Simulation summary

Mn₄Fe₂Zn (space group I4/mmm) was studied in r²SCAN, where its volume equals 13.4 Å³ per atom.
Within r²SCAN, VSCl (space group I4₁md) is found to have a largest atomic moment of 1.75 μB, a magnetisation of 0.39 T and a lead of parallel spins over the best other order of 10 meV per magnetic atom.
CsTl4Sr2I9 (space group Cm) was studied in HSE, where its calculated least direct gap equals 3.21 eV.
Sr₄ZrRu₃O₁₂ (space group P2₁/c) (transition: Curie) was studied in r²SCAN linear response, Monte Carlo, where its Curie temperature by linear response equals 436 K.
Within r²SCAN, CsZnAlSe₃ (space group P222₁) is found to have a volume of 27.5 Å³ per atom.
KZn3Sb2As (space group P4/nmm) was studied in r²SCAN+rVV10, where its formation energy equals -0.25 eV per atom.
Within r²SCAN, LuMnNi3Cu (space group R3m) is found to have a magnetic moment of 0.80 μB per atom.
Within r²SCAN+rVV10, UNBr (space group Cmme) (remark: the magnetic order is undecided) is found to have a largest atomic moment of 1.64 μB, a magnetisation of 0.37 T, a size of the spin polarisation at Fermi level of 100 % and a lead of parallel spins over the best other order of 0.0 meV per magnetic atom.
Mg₂HfTiO₆ (space group R3) was studied in DD-r²SCANH with spin-orbit coupling, where its excess of the least direct gap over the band gap by DD-r2SCANH equals 0.03 eV.
Within HSE, BaGa2GeS6 (space group P1) is found to have a calculated band gap of 3.85 eV. In the lab, BaGa2GeS6 (trigonal, R3) shows a band gap of 3.26 eV.
Within r²SCAN+rVV10, Cs3IO(IO3)2 (space group P1) is found to have a volume of 22.6 Å³ per atom.
Within r²SCAN, Ba₄Cu₃FeO₈ (space group P4₂/mmc) is found to have a formation energy of -1.99 eV per atom.
RbKPd2F6 (space group P4/mmm) was studied in r²SCAN linear response, where its magnon bandwidth by linear response equals 378 meV, its Curie-Weiss temperature by linear response equals -1022 K and its magnon speed by linear response equals 142.8 km/s.
Within r²SCAN+U, GeV₂O₄ (space group Fd-3m) is found to have a density of 5.29 g/cm³ and an energy above competing phases of 71 meV/atom.
Ho₃Al₁₁ (space group Immm) was studied in GGA-PBE, where its shear modulus equals 33.7 GPa and its Young's modulus equals 88 GPa.
LaMg₂Hg (space group Fm-3m) was studied in r²SCAN, where its magnetic moment equals 0.00 μB per atom.